Simulation summary

compound & symmetry & method & remark & result \\
\hline
AuCsTe2Se & C2/c & DFT-PBEsol & without LO-TO splitting & maximum zone-center phonon frequency (no LO-TO splitting) 190 cm^-1 \\
Sc2YGdO6 & Pmn21 & DFT-PBEsol & - & bulk modulus B0 176 GPa \\